Task: estimate the HSE06-D3(BJ)//r2SCAN+rVV10 result for the reaction SiH3CH3(g) → SiH3* + CH3* (dissociative adsorption; the two halves go to the two atoms of one dimer) at whichever two nearby dimer atoms give the lowest path (bare Si and bare Si) on clean Si(001)-2×1 (2.36 nm² cell) (remark: r2SCAN+rVV10 missed its lab check on barriers).
Answer: activation barrier (from the adsorbed state) 1.29 eV, transition-state energy (relative to the separated reactants) 0.56 eV, reverse barrier 2.99 eV and overall barrier (largest rise from any state to a later one) 1.29 eV

Task: estimate the ωB97M-V//r2SCAN+rVV10 with a CCSD(T) cluster correction result for the ligand transfer F* + Al(CH3)3 → CH3* + AlF(CH3)2, which hands CH3 to a top Si atom (originally bonded to 3 O and 1 F) on α-cristobalite SiO2(101) with an F coverage of 4.9 nm⁻² (surface area of 1.63 nm² per cell) (remark: r2SCAN+rVV10 missed its lab check on barriers; a higher saddle may lie on the way).
Answer: activation barrier (from the adsorbed state) 0.72 eV, transition-state energy (relative to the separated reactants) 0.26 eV, reverse barrier (from the adsorbed products) 1.66 eV and overall barrier (largest rise from any state to a later one, desorption included) 0.72 eV